DFT results

We ran r2SCAN + T-matrix and Boltzmann transport on C-site Y in 4H-silicon carbide (4H polytype, quasi-cubic (k) C site, charge +3, Y relaxed off the site, like an interstitial beside a vacancy, no free-carrier scattering, averaged over directions) (remark: this method missed its lab check on dopants that give free carriers; the defect's scattering is probably a little low; rough, as it's largely extrapolated to long waves) and found that its lattice thermal conductivity at 300 K (1e21 defects/cm³) is 46.5 W/(m K).